Computed values

zirconium tantalum selenide ZrTa2Se6 in C2/m, no. 12
functional: r2SCAN+rVV10
elastic constant C11: 44.7 GPa
elastic constant C12: 19.0 GPa
elastic constant C13: 25.3 GPa
elastic constant C22: 140 GPa
elastic constant C23: 21.7 GPa
elastic constant C33: 109 GPa

lanthanum chromium iridium phosphide La2CrIr3P4 in P-4m2, no. 115
functional: r²SCAN
elastic constant C11: 260 GPa
elastic constant C12: 106 GPa
elastic constant C13: 107 GPa
elastic constant C33: 248 GPa
elastic constant C44: 91.2 GPa
elastic constant C66: 74.6 GPa

Cr-Fe-Pt compound Cr2FePt9 in P4/mmm, no. 123
functional: r²SCAN
elastic constant C11: 342 GPa
elastic constant C12: 193 GPa
elastic constant C13: 195 GPa
elastic constant C33: 340 GPa
elastic constant C44: 110 GPa
elastic constant C66: 116 GPa

AuSe2O5 in C2/c
functional: r2SCAN+rVV10
elastic constant C44: 17.7 GPa
elastic constant C55: 14.4 GPa
elastic constant C66: 19.8 GPa
elastic constant C15: 5.3 GPa
elastic constant C25: -7.4 GPa
elastic constant C35: 0.5 GPa

Ca2AgTaO6 in P21/m
functional: r²SCAN
elastic constant C44: 61.5 GPa
elastic constant C55: 48.0 GPa
elastic constant C66: 69.3 GPa
elastic constant C15: 63.0 GPa
elastic constant C25: -14.5 GPa
elastic constant C35: 19.3 GPa

Pd-Au-Zn compound PdAuZn4 in C2/m, no. 12
functional: r²SCAN
elastic constant C44: 59.0 GPa
elastic constant C55: 39.8 GPa
elastic constant C66: 66.1 GPa
elastic constant C15: -7.6 GPa
elastic constant C25: -0.4 GPa
elastic constant C35: 18.6 GPa

V2O3F2 in P-1
functional: r2SCAN+U
elastic constant C24: 6.8 GPa
elastic constant C25: -4.5 GPa
elastic constant C26: 41.3 GPa
elastic constant C34: -9.4 GPa
elastic constant C35: -21.9 GPa
elastic constant C36: 22.1 GPa

C10H14LiN5O3 in P-1, no. 2
functional: r2SCAN+rVV10
elastic constant C45: 0.5 GPa
elastic constant C46: -0.6 GPa
elastic constant C56: -0.2 GPa

Ti4InPN2 in P-6m2, no. 187
functional: r²SCAN
elastic constant C11: 306 GPa
elastic constant C12: 93.0 GPa
elastic constant C13: 105 GPa
elastic constant C33: 325 GPa
elastic constant C44: 128 GPa

C6H6N2O4S in P21, no. 4
functional: r2SCAN+rVV10
elastic constant C46: 2.7 GPa

P2H in C2/m
functional: r2SCAN+rVV10
elastic constant C44: 11.3 GPa
elastic constant C55: 9.7 GPa
elastic constant C66: 10.3 GPa
elastic constant C15: 1.9 GPa
elastic constant C25: 3.9 GPa
elastic constant C35: -1.1 GPa

Cu-Ag compound Cu7Ag in Cmmm, no. 65
functional: r²SCAN
elastic constant C44: 77.8 GPa
elastic constant C55: 83.0 GPa
elastic constant C66: 24.1 GPa

calcium zinc aluminum oxide Ca3ZnAl4O10 in Pca21, no. 29
functional: r²SCAN
elastic constant C11: 213 GPa
elastic constant C12: 56.8 GPa
elastic constant C13: 65.9 GPa
elastic constant C22: 188 GPa
elastic constant C23: 61.7 GPa
elastic constant C33: 174 GPa

Sr2TaO3N in Cmcm, no. 63
functional: r²SCAN
elastic constant C11: 246 GPa
elastic constant C12: 95.6 GPa
elastic constant C13: 84.0 GPa
elastic constant C22: 233 GPa
elastic constant C23: 78.6 GPa
elastic constant C33: 257 GPa

vanadium germanide V6Ge5 in Ibam, no. 72
functional: r²SCAN
elastic constant C11: 274 GPa
elastic constant C12: 83.4 GPa
elastic constant C13: 41.9 GPa
elastic constant C22: 249 GPa
elastic constant C23: 37.5 GPa
elastic constant C33: 265 GPa

C12H12N2O2 in P21/c, no. 14
functional: r2SCAN+rVV10
elastic constant C44: 5.3 GPa
elastic constant C55: 12.3 GPa
elastic constant C66: 9.1 GPa
elastic constant C15: -0.7 GPa
elastic constant C25: 1.2 GPa
elastic constant C35: 3.3 GPa